Task: estimate the DFT-PBEsol result for a (100)-oriented surface of Mn-Co-Ga compound MnCo5Ga2 (I4/mmm, no. 139) (thickness t = 6.0 Å).
Answer: mean distance to the nearest neighbour 2.384 Å, distance between the film's outermost nuclei 4.510 Å and shortest distance between two atoms 2.341 Å

Task: estimate the DFT-r2SCAN result for the scandium copper silicide Sc3Cu4Si2 (P-62m, no. 189).
Answer: volume 15.4 Å³/atom

Task: estimate the DFT-HSE06 result for the (100) surface of Mg3Rh2Zn4 (C2/m) (16.6 Å film).
Answer: work function 3.77 eV

Task: estimate the DFT-HSE06 result for the (010) KCO2H surface (Cmcm, no. 63) (thickness t = 10.2 Å).
Answer: ionization potential 7.30 eV